DFT results

With DFT-PBEsol, we obtain for MnCoPt3Ni3 (P-4m2) (-0.75% biaxial strain in the (001) plane) a theoretical band-gap energy of 0.00 eV.

With DFT-r2SCAN, we obtain for cubic titanium(IV) oxide (Fm-3m) a theoretical band-gap energy of 1.54 eV. In experiments on TiO2 (TiO2(B)), the band gap is 3.0 eV (n-type).

With PBEsol0, we obtain for monoclinic GaInN3Sc (C2/m) a theoretical band-gap energy of 3.47 eV.

With PBE0@PBE, we obtain for cubic S4SnTl4 (P-43m) a theoretical band-gap energy of 2.32 eV. When S4SnTl4 (P21/c) is measured, the band gap is 1.31 eV.